Computed values

compound  space group  system  experiment  method  remark  formation enthalpy [eV per atom]
UB2C  R-3m  -  -  PBEsol  -  -0.36
Rb₂VBr₂I₄  I4/mmm  -  -  r²SCAN  -  -1.35
VRuMn₂  P4/mmm  -  -  vdW-DF-cx  not the ground state; doubtful: it includes the strain energy of another functional's geometry  0.01
Cu2HgSiS4  I-42m  -  -  r2SCAN+D3(BJ)  doubtful: it includes the strain energy of another functional's geometry  -0.55
HfZr3Ti3Ga  P3m1  -  -  PET-MAD-S 1.6 (machine-learned potential)  -  -0.08
SrMgAg₂In₂  P-3m1  -  -  MS1  -  -0.36
PbSn₄Se₅  C2/m  -  -  SevenNet-l3i5 (machine-learned potential)  -  -0.46
NdRh6Ge4  P-6m2  -  -  SevenNet-0 (machine-learned potential)  -  -0.77
Mg₂CdSe₂Te  Cmc2₁  -  -  LAK  doubtful: it includes the strain energy of another functional's geometry  -1.10
TaMnIrNi  Pmmm  -  -  PBEsol  -  -0.38
RbCaVI2Cl4  C2  spins ferromagnetic  -  PBEsol  -  -1.64
nickel disilicide  Pnnm  -  NiSi2 (CaF2 type, Fm-3m): formation enthalpy -20.7 kcal/mol  N12  -  -0.40
Y₃Mg₄Al₂  C2/m  -  -  LDA  -  -0.22
In₄NP₂As  Pmm2  -  -  LDA  -  -0.16
Zr₂WTi₂C₅  R3m  -  -  OFR2  doubtful: it includes the strain energy of another functional's geometry  -0.81
Pd₃AuZn  C2/c  -  -  r²SCAN  -  -0.31